With PBE0-D3(BJ)//ωB97X-D3(BJ), we obtain for the gas-phase dissociative ionization e⁻ + ZnPh → Zn + Ph⁺ + 2 e⁻ (remark: not checked against measurements) a thermochemical threshold at 0 K of 9.31 eV.

With PBE0-D3(BJ)//ωB97X-D3(BJ), we obtain for the gas-phase dissociative electron attachment e⁻ + Pd(allyl)F → Pd(allyl) + F⁻ (remark: not checked against measurements) a thermochemical threshold at 0 K of 1.11 eV.

With PBE0-D3(BJ)//ωB97X-D3(BJ), we obtain for the CO + S⁻ channel of DEA to gaseous COS (remark: not checked against measurements) a thermochemical threshold at 0 K of 1.43 eV.

Calculations on the gas-phase dissociative electron attachment e⁻ + MoCl(CO)4 → Mo(CO)4 + Cl⁻ with PBE0-D3(BJ)//ωB97X-D3(BJ) (remark: not checked against measurements) yield a thermochemical threshold at 0 K of -0.46 eV.

Calculations on the gas-phase ion-pair formation e⁻ + MoCp(allyl) → MoCp⁺ + allyl⁻ + e⁻ with B2GP-PLYP-D3(BJ)//ωB97X-D3(BJ) (remark: not checked against measurements; a ground state's spin is unsure) yield a thermochemical threshold at 0 K of 9.08 eV.

Calculations on the gas-phase dissociative electron attachment e⁻ + SbH2(SiMe3) → SbH(SiMe3) + H⁻ with PBE0-D3(BJ)//ωB97X-D3(BJ) (remark: not checked against measurements) yield a thermochemical threshold at 0 K of 2.12 eV.

With ωB97M-V//ωB97X-D3(BJ), we obtain for the gas-phase dissociative ionization e⁻ + AlMe2(vinyl) → AlMe2 + C2H3⁺ + 2 e⁻ (remark: not checked against measurements) a thermochemical threshold at 0 K of 12.46 eV.

Calculations on the gas-phase dissociative electron attachment e⁻ + ZnEtBr → ZnBr + C2H5⁻ with r2SCAN-D4//ωB97X-D3(BJ) (remark: not checked against measurements) yield a thermochemical threshold at 0 K of 3.11 eV.

With CCSD(T)//ωB97X-D3(BJ), we obtain for the gas-phase dissociative ionization e⁻ + AlMe3(AsH3) → AlMe3⁺ + AsH3 + 2 e⁻ (remark: not checked against measurements) a thermochemical threshold at 0 K of 9.28 eV.

Calculations on the reaction SiCl2(NCO)(g) + e⁻ → SiCl2⁺(g) + NCO(g) + 2e⁻ with ωB97M-V//ωB97X-D3(BJ) (remark: not checked against measurements) yield a thermochemical threshold at 0 K of 12.61 eV.

Calculations on the electron-induced dipolar dissociation of gaseous Zr(O)H into H⁻ and ZrO⁺ with r2SCAN-D4//ωB97X-D3(BJ) (remark: not checked against measurements) yield a thermochemical threshold at 0 K of 8.90 eV.

With PBE0-D3(BJ)//ωB97X-D3(BJ), we obtain for the gas-phase dissociative ionization e⁻ + Si(NHtBu) → Si + NHtBu⁺ (rearranged) + 2 e⁻ (remark: not checked against measurements) a thermochemical threshold at 0 K of 9.08 eV.

With B2GP-PLYP-D3(BJ)//ωB97X-D3(BJ), we obtain for the gas-phase dissociative electron attachment e⁻ + HfMe(NMe2) → HfMe + NMe2⁻ (remark: not checked against measurements; the spin-orbit correction may lower a closed shell slightly too much) a thermochemical threshold at 0 K of 3.66 eV.

Calculations on the gas-phase ion-pair formation e⁻ + SnCl4(SMe2) → SnCl3(SMe2)⁺ + Cl⁻ + e⁻ with PBE0-D3(BJ)//ωB97X-D3(BJ) (remark: not checked against measurements) yield a thermochemical threshold at 0 K of 6.53 eV.

With r2SCAN-D4//ωB97X-D3(BJ), we obtain for the gas-phase ion-pair formation e⁻ + BEt2Cl → BEt2⁺ + Cl⁻ + e⁻ (remark: not checked against measurements) a thermochemical threshold at 0 K of 7.64 eV.

With r2SCAN-D4//ωB97X-D3(BJ), we obtain for the gas-phase dissociative electron attachment e⁻ + OsO3F → OsO3⁻ + F (remark: not checked against measurements) a thermochemical threshold at 0 K of 0.73 eV.

Calculations on the gas-phase dissociative ionization e⁻ + GeMe3(NMe2) → GeMe2(NMe2) + CH3⁺ + 2 e⁻ with r2SCAN-D4//ωB97X-D3(BJ) (remark: not checked against measurements) yield a thermochemical threshold at 0 K of 13.12 eV.

With r2SCAN-D4//ωB97X-D3(BJ), we obtain for the gas-phase dissociative ionization e⁻ + TiCp2Cl → TiCp2 + Cl⁺ + 2 e⁻ (remark: not checked against measurements) a thermochemical threshold at 0 K of 17.48 eV.

Calculations on the gas-phase dissociative ionization e⁻ + NHiPr → iPr⁺ + NH + 2 e⁻ (parent molecule: isopropylaminyl radical) with B2GP-PLYP-D3(BJ)//ωB97X-D3(BJ) (remark: not checked against measurements) yield a thermochemical threshold at 0 K of 10.55 eV.

With PBE0-D3(BJ)//ωB97X-D3(BJ), we obtain for the gas-phase dissociative ionization e⁻ + MoCpF2 → MoF2 + Cp⁺ + 2 e⁻ (remark: not checked against measurements; a ground state's spin is unsure) a thermochemical threshold at 0 K of 11.78 eV.

With r2SCAN-D4//ωB97X-D3(BJ), we obtain for the gas-phase dissociative ionization e⁻ + HfCl2(OMe) → HfCl(OMe)⁺ + Cl + 2 e⁻ (remark: not checked against measurements) a thermochemical threshold at 0 K of 12.03 eV.

With r2SCAN-D4//ωB97X-D3(BJ), we obtain for the gas-phase dissociative ionization e⁻ + Zn(MeCp)2 → Zn(MeCp)⁺ + MeCp + 2 e⁻ (remark: not checked against measurements) a thermochemical threshold at 0 K of 9.94 eV.

With ωB97M-V//ωB97X-D3(BJ), we obtain for the gas-phase dissociative ionization e⁻ + GeCl2(NHMe2) → GeCl(NHMe2)⁺ + Cl + 2 e⁻ (remark: not checked against measurements) a thermochemical threshold at 0 K of 10.21 eV.

With ωB97M-V//ωB97X-D3(BJ), we obtain for dissociative electron attachment to gas-phase MoFCl2 yielding MoCl2⁻ + F (remark: not checked against measurements) a thermochemical threshold at 0 K of 2.86 eV.

With r2SCAN-D4//ωB97X-D3(BJ), we obtain for the gas-phase dissociative electron attachment e⁻ + CoCp2 → CoCp⁻ + Cp (remark: not checked against measurements; a ground state's spin is unsure; a structure keeps a stray imaginary mode) a thermochemical threshold at 0 K of 2.98 eV.

Calculations on the electron-induced dipolar dissociation of gaseous GaCl(NH2) into Cl⁻ and Ga(NH2)⁺ with ωB97M-V//ωB97X-D3(BJ) (remark: not checked against measurements) yield a thermochemical threshold at 0 K of 7.30 eV.

Calculations on dissociative electron ionisation of an isolated MoOCl3 molecule into MoOCl2⁺, atomic chlorine and 2 outgoing electrons with r2SCAN-D4//ωB97X-D3(BJ) (remark: not checked against measurements) yield a thermochemical threshold at 0 K of 12.54 eV.

With r2SCAN-D4//ωB97X-D3(BJ), we obtain for the Al(CF3) + H⁻ channel of DEA to gaseous AlH(CF3) (remark: not checked against measurements) a thermochemical threshold at 0 K of 1.45 eV.

Calculations on the gas-phase dissociative electron attachment e⁻ + tmeda → (CH3)2NCH2CH2⁻ + NMe2 (parent molecule: tetramethylethylenediamine) with r2SCAN-D4//ωB97X-D3(BJ) (remark: not checked against measurements) yield a thermochemical threshold at 0 K of 2.78 eV.

Calculations on the gas-phase ion-pair formation e⁻ + Mo(O)Et → MoEt⁺ (rearranged) + O⁻ + e⁻ with ωB97M-V//ωB97X-D3(BJ) (remark: not checked against measurements; unsure, as CCSD(T) disagrees) yield a thermochemical threshold at 0 K of 11.07 eV.

With B2GP-PLYP-D3(BJ)//ωB97X-D3(BJ), we obtain for the gas-phase dissociative ionization e⁻ + MnMe(CO)2 → MnMe(CO) + CO⁺ + 2 e⁻ (remark: not checked against measurements; spin-contaminated; a structure keeps a stray imaginary mode) a thermochemical threshold at 0 K of 14.62 eV.

Calculations on dissociative ionization of gaseous BH2(NH2) by electron impact to give BH2 + NH2⁺ + 2 e⁻ with r2SCAN-D4//ωB97X-D3(BJ) (remark: not checked against measurements) yield a thermochemical threshold at 0 K of 16.86 eV.